ωB97X-D3(BJ) gives gaseous CuF(hfac)⁺ (triplet, cation of: fluoro(hexafluoroacetylacetonato)copper) (remark: a ground state's spin is unsure) a distance from central Cu to ligand F of 1.709 Å, a shortest centre–ligand Cu–O bond distance of 1.937 Å, a maximum Cu–O distance (central atom to ligand) of 2.012 Å, a minimum bond angle θ(F–Cu–O) of 105 °, a largest fluorine–copper–oxygen bond angle of 164 ° and an O–Cu–O angle of 90 °.